bare AlN (10-10) substrate, surface N atom (bonded to 4 Al; 0.8 Å below the surface's top heavy atom; one of 6 alike)
functional: r2SCAN+rVV10
minimum bond distance r_min(N–Al): 1.83 Å
longest N–Al bond length: 1.94 Å